compound & symmetry & theory & remark & result \\
\hline
SnZnMgO4 & Imma, #74 & DFT (r2SCAN) & doubtful & hole effective mass m_h* harmonically averaged over directions 1.679 m_e \\
BeZn2CdSe4 & P-42m & MGGAC & - & hole effective mass m_h* harmonically averaged over directions 0.422 m_e \\
AlInBP3 & Cm, #8 & DFT (r2SCAN) & - & hole effective mass m_h* harmonically averaged over directions 0.293 m_e \\
ordered AlP0.5As0.5 & P2_1/m, #11 & DFT (r2SCAN) & - & hole effective mass m_h* harmonically averaged over directions 0.209 m_e; arithmetic mean of the Voigt and Reuss shear moduli 44.41 GPa; Young's modulus E in the Hill approximation 111.1 GPa; Voigt-Reuss-Hill Poisson ratio ν_VRH 0.251; empirical-model Hv 6.705 GPa \\
GaIn5As2P4 & C2, #5 & GAM & - & hole effective mass m_h* harmonically averaged over directions 0.110 m_e \\
GaNaSiO4 & I-4, #82 & hybrid DFT (HSE06) & doubtful & hole effective mass m_h* harmonically averaged over directions 2.841 m_e \\
Cd4Mg2SeSTe4 & C2, #5 & MS1 & - & hole effective mass m_h* harmonically averaged over directions 0.433 m_e \\
ordered GaTe0.5S0.5 & R3m, #160 & LDA+SOC & - & hole effective mass m_h* harmonically averaged over directions 0.266 m_e \\